We ran r²SCAN+rVV10 on ZnAsTe [Pmn21] (in the CoAsTe lattice) and found that its density of states N(E) averaged over approximately E_F ± 0.2 eV is 0.368 states/eV per atom.